Simulation summary

When the (100) surface plane of Y₃ScO₆ (Cmc2₁) (terminated by Y over 2 O, from the bulk band edges) is calculated with HSE, the E_vac − E_CBM is -0.80 eV. When the (401) surface plane of NbOI₂ (C2) (terminated by I over I, NbO, I and NbO, from the bulk band edges) is calculated with HSE, the E_vac − E_CBM is 4.46 eV. When the (100) surface plane of PdH₂S₄O₁₄ (P2₁/c) (terminated by H over O, from the bulk band edges) is calculated with r2SCAN+rVV10, the E_vac − E_CBM is 5.58 eV. When the (001) surface plane of C₈H₁₂Cu₂O₈P₂ (P2₁/c) (terminated by H (out of H₂P) over H (out of HO), HO, half a plane of C, O (out of HO), HP (out of H₂P) and CH, from the bulk band edges) is calculated with r2SCAN+rVV10, the E_vac − E_CBM is 5.34 eV. We ran r²SCAN on the (110) surface plane of CaHfSiO₅ (C2/c) (terminated by O over CaSiO, O and O, from the bulk band edges) and found that its E_vac − E_CBM is 1.49 eV. When the (201̄) surface plane of BaV₂O₆ (C2/m) (terminated by O over V, from the bulk band edges) is calculated with HSE, the E_vac − E_CBM is 4.83 eV. We ran r²SCAN on the (001) surface of BaIr2Si9 (C2/c) (ending in Si over 2 Si, from the bulk band edges) and found that its E_vac − E_CBM is 4.05 eV. When the (100) surface plane of In₂TeS₄ (I4/m) (terminated by 2 S over In₂Te, from the bulk band edges) is calculated with HSE, the E_vac − E_CBM is 4.43 eV. We ran HSE on the (001) surface of Sr2SnVO6 (P21/c) (ending in 2 O over SnV, from the bulk band edges) and found that its E_vac − E_CBM is 3.13 eV. We ran HSE on the (011) surface plane of Gd₃NbO₇ (Cmcm) (terminated by O over 2 O, from the bulk band edges) and found that its E_vac − E_CBM is 2.69 eV. We ran r2SCAN+rVV10 on the (100) surface plane of Ba₂BiInS₅ (Cmc2₁) (terminated by Ba₂BiInS₅ over Ba₂BiInS₅, from the bulk band edges) and found that its E_vac − E_CBM is 3.26 eV. When the (112̄0) surface plane of Ca₁₀Al₆Ge₉ (R3̄m) (terminated by Ca over Ge, from the bulk band edges) is calculated with r²SCAN, the E_vac − E_CBM is 3.31 eV. We ran r²SCAN on the (100) surface plane of tetragonal SrTiO₃ (I4/mcm) (terminated by O over SrTiO, from the bulk band edges) and found that its E_vac − E_CBM is 4.09 eV. As measured, SrTiO3 (Pm-3m) has an electron affinity of 3.9 eV. When the (100) surface plane of Ruddlesden-Popper K₃Zn₂F₇ (terminated by K₃Zn₂F₇ over K₃Zn₂F₇, from the bulk band edges) is calculated with r²SCAN, the E_vac − E_CBM is 1.31 eV. We ran r²SCAN on the (001) surface plane of Cu₄TiSe₄ (I4̄2m) (terminated by half a plane of Cu over 2 Se, from the bulk band edges) and found that its E_vac − E_CBM is 2.76 eV. We ran r2SCAN+U+rVV10 on the (401̄) surface plane of FeNF₂ (C2/m) (terminated by F over Fe, from the bulk band edges) and found that its E_vac − E_CBM is 2.61 eV. We ran r²SCAN on the (211) surface plane of cubic ZrO₂ (Fm3̄m) (terminated by O (out of ZrO₂) over ZrO (out of ZrO₂) and ZrO₂, from the bulk band edges) and found that its E_vac − E_CBM is 4.03 eV. In the lab, ZrO2 (phase not stated) shows an electron affinity of 2.5 eV. We ran r²SCAN on the (213̄0) surface plane of hexagonal LaPO₄ (terminated by O (out of LaPO₆) over O, half a plane of La₂P₂O₂, O, LaPO₅ (out of LaPO₆) and O, from the bulk band edges) and found that its E_vac − E_CBM is 2.00 eV. When the (10-1) surface of (NH4)2PaF7 (P21/c) (ending in F over F, from the bulk band edges) is calculated with HSE, the E_vac − E_CBM is 4.09 eV. When the (01-11) surface of Hf2(CN2)N2 (P-3m1) (ending in N over N and Hf2C, from the bulk band edges) is calculated with r²SCAN, the E_vac − E_CBM is 2.98 eV. We ran r²SCAN on the (101) surface plane of MgBeSn₂P₄ (I4̄) (terminated by half a plane of Mg over P, from the bulk band edges) and found that its E_vac − E_CBM is 3.52 eV. We ran HSE on the (011̄) surface plane of CuSeO₄·5H₂O (P1̄) (terminated by O (out of O₂H) over H, OH, OH (out of O₂H) and OH, from the bulk band edges) and found that its E_vac − E_CBM is 3.67 eV. We ran r²SCAN on the (100) surface plane of Ba₂InNbO₆ (Fm3̄m) (terminated by InNbO₄ over O, from the bulk band edges) and found that its E_vac − E_CBM is 2.17 eV. When the (0001) surface plane of ordered Ba₀.₅Sr₀.₅AgP (P3̄m1) (terminated by half a plane of Sr over AgP, from the bulk band edges) is calculated with r2SCAN+rVV10 (remark: The ionisation energy lies outside the usual range, so it may be wrong), the E_vac − E_CBM is 1.10 eV.